Simulation summary

formula & symmetry & system & theory & remark & result \\
\hline
(H$_2$)_i in amorphous In–Ga–Zn–O (In:Ga:Zn = 4:2:3) & - & averaged over sites bordering voids & HSE06 (relaxed in HSE06) + transition-state theory with r2SCAN prefactors & a learned potential made the glass; not checked against measurements & log10 k for the minimum-barrier hop of H$_2$ to a new site (k in s⁻¹), q = 0, at 100 °C -5.6; log10 k for the minimum-barrier hop of H$_2$ to a new site (k in s⁻¹), q = 0, at 250 °C -0.4; log10 k for the minimum-barrier hop of H$_2$ to a new site (k in s⁻¹), q = 0, at 400 °C 2.5 \\
hydroxylated α-cristobalite SiO$_2$(101) (single silanols, 4.9 OH/nm²) & - & reaction O-H* + BCl3 + MeNH2 → O-BCl2* + MeNH2·HCl (first ligand exchange), computational cell spanning 1.63 nm^2 & r2SCAN+rVV10 & the saddle covers only a later part of the step & zero-point correction to the activation barrier (from the start of the path) -0.02 eV; zero-point correction to E$_{TS}$ − E(separated reactants) 0.16 eV \\
gaseous SiEt(NMe2)2 & - & name: bis(dimethylamido)(ethyl)silicon & binary-encounter-Bethe (BEB) theory on Hartree-Fock orbitals with an ωB97M-V threshold & this method missed its lab check & peak value of the total electron ionisation cross-section Q$_{ion}$ 24.2 Å² \\
a free-standing (101) film of 8 cation layers cut from monoclinic (P21/c) ZrO2 & - & with 3 H2O taken up on each face per 42 Å² cell & LDA on r2SCAN+rVV10 geometries & not checked against measurements; sensitive to the arrangement of H & magnitude of the vacuum-level step across the film 0.01 eV \\
adsorbate-free Si(100) with buckled Si-Si dimers in a p(2×2) arrangement & - & C atom (in C6H18N3Ti; bonded to 3 H and N; C-N 1.48 Å) of the adsorbed product of the step Ti(NMe2)4 → Ti(NMe2)3* + NMe2*, adsorbate coverage of 0.85 per nm² & HSE06 ΔSCF on r2SCAN+rVV10 geometries & not checked against measurements; the product may have lower forms & C 1s core-level shift vs. C bonded to 3 H and N in gas-phase Ti(NMe2)4, averaged over 8 such atoms 0.44 eV \\
O interstitial near the amorphous La$_2$O$_3$/amorphous SiO$_2$ interface & - & d = 4.8 Å into a-SiO$_2$ (interface 2), coordination 1 O + 1 Si for charge 0 and 2 Si for charge -2 & HISS & one site in one model; one charge is only metastable; includes a wider rearrangement of the stack; the defect moves or rebonds away from this site; not converged with the cell's size; its depth differs with its charge; the same calculation in HSE06 missed its lab check & ε(-1/-2) − E$_{VBM}$, a-La$_2$O$_3$ -0.02 eV \\
MgO(100) (clean surface) & - & surface Mg atom (bonded to 5 O, and to N of the adsorbate; 0.1 Å above the adsorbate-free surface's top heavy atom; Mg-O 2.07 to 2.22 Å, Mg-adsorbate N 2.18 Å; one of 2 alike) beside intact adsorbed W(NtBu)2(NMe2)2, adsorbate coverage of 0.57 per nm² & r2SCAN on r2SCAN+rVV10 geometries & - & Bader effective charge of magnesium in the ground state 1.68 e; final-state partial charge on Mg from Bader analysis, including the charge of the core hole 2.26 e \\
RhCl(CO)* → RhCl* + CO* on the (110) face of RhAl, Al/Rh-terminated, with 4.0 Cl nm⁻² preadsorbed & - & periodic surface cell of 1.01 square nanometres & harmonic transition-state theory on rev-vdW-DF2 & this method missed its lab check on clean surfaces' barriers; the barrier may be too high, as the path starts above the reactants' lowest state & log10 of the reverse rate coefficient in s⁻¹ per surface site at 300 °C, for unit coverages of the reacting species 9.1 \\
polar orthorhombic (Pca21) Hf0.75Zr0.25O2 with Sc on 6.25% of the cation sites and compensating vacancies on 1.56% of the O sites & - & stress-free, one quasi-random Hf23Zr7Sc2O63 cell, uniform polarization reversal through the tetragonal structure & HSE06 on r2SCAN+rVV10 geometries & - & calculated band gap E$_g$ (at the transition state) 5.69 eV \\
*CHC → *C2 + *H over Rh(100) & - & - & RPBE//rev-vdW-DF2 & not checked against measurements & reaction energy relative to isolated adsorbed species, without coadsorbate interactions 0.90 eV \\
Ru(0001) fully covered with fcc-site H & - & C atom (bonded to 3 H and Al) of intact adsorbed AlMeCl2, adsorbate coverage of 0.99 per nm² & r2SCAN ΔSCF on r2SCAN+rVV10 geometries & its lab check passed, but had no case like this & C 1s binding energy (referenced to the Fermi level, calibrated to one measured line) 282.56 eV \\
unsupported (001) nanosheet comprising 6 cationic layers of orthorhombic Pca21-HfO$_2$ & - & c-axis polarization, (1×2) surface cell, passivated with 2 OH⁻ at the positive polar face and 2 H⁺ at the negative polar face, 1 Ta on Hf sites plus 1 N on O sites in a 52 Å² cell, dopants in the top cation layer at the negative polar face & r2SCAN on r2SCAN+rVV10 geometries & not checked against measurements; sensitive to the arrangement of H & doping-induced change in the vacuum level difference (positive polar surface minus negative polar surface) -1.16 eV \\
clean Cu(100) surface & - & Cl atom (bonded to 4 Cu of the surface) of reacted HCl (split into Cl (on Cu) and H (on Cu)), adsorbate coverage of 0.99 per nm² & r2SCAN ΔSCF on r2SCAN+rVV10 geometries & other products may be lower & Cl 2p3/2 binding energy (referenced to the Fermi level, calibrated to one measured line) 198.68 eV \\
Ni & Fm-3m & in tension along [100], other stresses relaxed & GGA-PBEsol & - & bond length d of the most stretched Ni–Ni pair at a tensile strain of 0% 2.450 Å; bond length d of the most stretched Ni–Ni pair at a tensile strain of 1% 2.458 Å; bond length d of the most stretched Ni–Ni pair at a tensile strain of 2.5% 2.471 Å; bond length d of the most stretched Ni–Ni pair at a tensile strain of 5% 2.493 Å; bond length d of the most stretched Ni–Ni pair at a tensile strain of 7.5% 2.518 Å; bond length d of the most stretched Ni–Ni pair at a tensile strain of 10% 2.543 Å \\
a single Ag adatom on bare RuAl(110) & - & - & rev-vdW-DF2 & - & shortest adatom–Al bond length at the saddle point of the hop with the lowest activation energy 2.57 Å; z$_{TS}$ − z$_{top}$(clean) for the lowest-barrier hop 2.17 Å; Bader charge at the saddle point of the lowest-barrier hop -0.22 e; magnitude of the adatom's Hirshfeld spin moment at the transition state of the lowest-barrier hop 0.00 μ_B \\
amorphous In-Zn oxide (In:Zn = 1:2) & - & Zn atom (with a share of the trapped electrons; neighbours O at 2.01, 2.03 and 2.06 Å; nearest metal Zn at 2.40 Å; 1.91 Å from the defect) at an O vacancy holding one H (charge -1; as H on metal; the missing O was bonded to 1 In and 3 Zn; nearest metals Zn at 1.9 Å, Zn at 2.1 Å, In at 2.3 Å, Zn at 2.4 Å and Zn at 2.8 Å) & HSE06 on r2SCAN geometries & such values missed their lab check; a learned potential made the glass; it may ionize in a larger cell; metals trap two of the electrons, and in HSE06 such forms are almost never as stable as charge +1 & electric quadrupole interaction constant C_Q(⁶⁷Zn) 16.0 MHz; quadrupolar asymmetry parameter η$_Q$ 0.87 \\
interstitial O close to the interfaces between SiO$_2$ and both polar basal faces of 4H-SiC (model 3) & - & 0.3 Å into the 4H-SiC from interface 1, the Si face, (0001), of 4H-SiC against SiO2, bonded to 2 Si at charge 0, bonded to 2 Si at charge -2, Fermi level at the VBM of 4H-SiC, against O2 molecules & HISS & one site in one model; its depth differs with its charge; not checked against measurements & defect formation energy E$_f$ for q = -1 3.09 eV; defect formation energy E$_f$ for q = -2 4.87 eV \\
zinc-blende boron arsenide & - & $\mathrm{Nb_{B}}$ center & HSE & - & Nb–As nearest-neighbour bond length for charge +2 2.35 Å; Nb off-site displacement, q = +2 0.97 Å; Nb–As nearest-neighbour bond length for charge +1 2.37 Å; Nb off-site displacement, q = +1 1.12 Å; Nb–B nearest-neighbour bond length for charge 0 2.12 Å; Nb off-site displacement, q = 0 2.04 Å \\
sapphire (alumina) & - & $\mathrm{Pb_{Al}}$ center, total spin moment of 1 μB in the 0 charge state and 0 μB in the -1 charge state & HISS & this method missed its lab check & (0/−) acceptor level above the valence band 4.93 eV; (0/−) acceptor level below the conduction band 4.52 eV \\
nickel monoaluminide & #221 & $\mathrm{Be_{Al}}$ center & r²SCAN & - & Bader charge on Be 1.43 e; Be site moment, m(Be) 0 μ_B; closest Be-Ni contact 2.41 Å; closest Be-Al contact 2.85 Å \\
amorphous HfO$_2$ surface at a coverage of 6.7 F atoms per nm² & - & surface Hf atom (bonded to 5 O and F, and to F of the adsorbate; 3.2 Å below the adsorbate-free surface's top heavy atom) beside reacted HF (split into F (on Hf) and H (on O)), adsorbate coverage of 0.84 per nm² & r2SCAN+rVV10 & one small patch, and a learned potential made the glass; the surface is metastable, as it has a lower form; other products may be lower & shortest Hf–O bond length 2.06 Å; maximum bond distance r$_{max}$(Hf–O) 2.70 Å; d(Hf–F) 2.15 Å; length of the Hf-F bond to the adsorbed species 1.93 Å \\
amorphous In-Ga-Zn-O (In:Ga:Zn = 2:1:2) & - & In atom (with a share of the trapped electrons; neighbours O at 2.15, 2.18, 2.26, 2.28 and 2.41 Å; nearest metal In at 2.98 Å; 2.29 Å from the defect) at an O vacancy holding one H (charge -1; as H on metal; the missing O was bonded to 3 In and 1 Zn; nearest metals In at 1.8 Å, In at 2.2 Å, Zn at 2.2 Å, In at 2.3 Å and Zn at 3.7 Å) & HSE06 on r2SCAN geometries & such values missed their lab check, which had only other elements; a learned potential made the glass; it may ionize in a larger cell; metals trap two of the electrons, and in HSE06 such forms are almost never as stable as charge +1 & ¹¹⁵In nuclear quadrupole coupling constant (C_Q) 203 MHz; quadrupolar asymmetry parameter η$_Q$ 0.26 \\
aqueous conversion of [WO(C2HO4)(C2O4)2(H2O)]⁻ (pentagonal bipyramidal, singlet, ligand bound by 5 carboxyl O, protonated at carboxyl O) to [WO(C2HO4)(C2O4)2]⁻ (pentagonal bipyramidal, singlet, ligand bound by 6 carboxyl O, protonated at carboxyl O) & - & balanced by liquid water; ligand, in any protonation state: oxalate & LC-ωPBE-D3(BJ)/SMD//B3LYP-D4 with no outer waters & not checked against measurements & standard Gibbs free energy change at 25 °C -5.3 kJ mol⁻¹ \\
WC & P-6m2 & Os migration by the vacancy mechanism, on W's site, paired with a vacancy of W, rich limits set by the pure elements or spontaneous vacancies, ignoring other compounds & RPBE on r2SCAN geometries & the same calculation in r2SCAN missed its lab check; diffusion in real samples may be far faster & E$_a$ for diffusion, equilibrium c$_v$, W-rich 9.85 eV; E$_a$ for diffusion, equilibrium c$_v$, C-rich 9.45 eV \\